Simulation summary

Crystal & System & Functional & Remark & Result \\
\hline
N on O's site with added H near the interface of amorphous SiO2 on amorphous InGaZnO4 & 1.1 Å into the amorphous InGaZnO4 from interface 2 & TASK & one site in one model; the glass itself may hold the carrier; the passivant doesn't stay bonded at the defect; includes a wider rearrangement of the stack; an unsure charge correction; the same calculation in HSE06 missed its lab check & E(+6/0) − E$_V$, with E$_V$ of amorphous InGaZnO$_4$ 0.38 eV \\
near-interface N_O plus H in an a-Al$_2$O$_3$/a-InGaZnO$_4$ stack & 6.6 Å into the a-InGaZnO$_4$ from interface 2 & HISS & one site in one model; a metastable level in HSE06; the passivant doesn't stay bonded at the defect; includes a wider rearrangement of the stack; an unsure charge correction; the same calculation in HSE06 missed its lab check & E(+5/+4) − E$_V$, with E$_V$ of amorphous InGaZnO$_4$ 1.67 eV \\